Simulation summary

RbK5I6 (space group C2/m); PBEsol; hole mass (harmonic mean over directions) 0.989 m_e; shear modulus (Hill average) 6.03 GPa; Young's modulus (Hill average) 15.54 GPa
WMo3Te8 (space group Imm2), at 4.5 GPa; optB88-vdW; hole mass (harmonic mean over directions) 1.203 m_e
Y2TaNbO8 (space group C2, No. 5), biaxially strained by -0.75% in the (100) plane; PBEsol; hole mass (harmonic mean over directions) 1.868 m_e; energy relative to the unstrained cell 1.521 meV/atom; mean in-plane stress, positive in tension -2.412 GPa
LiSiH3O3 (space group Pna2_1, No. 33); PBE+D3(BJ); hole mass (harmonic mean over directions) 2.900 m_e
Ti2SnSiO8 (space group Pmmm, No. 47), at 16 gigapascals; r²SCAN; hole mass (harmonic mean over directions) 1.758 m_e
AlGaO3 (space group R3c), +3.6% biaxial strain in the (0001) plane; WC; hole mass (harmonic mean over directions) 1.528 m_e
ordered ZnTe0.25Se0.75 (space group R3m, No. 160); PBEsol; hole mass (harmonic mean over directions) 0.224 m_e; shear modulus (Hill average) 27.30 GPa; Young's modulus (Hill average) 71.15 GPa; elastic constant C11 102.8 GPa; elastic constant C12 41.30 GPa
SrMgF4 (space group Cmc2_1, No. 36), biaxially strained by +2% in the (001) plane; PBE (remark: doubtful); hole mass (harmonic mean over directions) 7.944 m_e